DFT results

1. Zr₂NbAu in P4/mmm, neutral Nb vacancy defect, 32-atom cell: BEEF-vdW D(E) averaged from about 0.4 eV below to about 0.4 eV above EF 1.074 states/eV per atom
2. SrCuBi in P4/nmm, Y incorporated on the Sr sublattice, 1 in 8: GGA-PBEsol D(E) averaged from about 0.4 eV below to about 0.4 eV above EF 0.233 states/eV per atom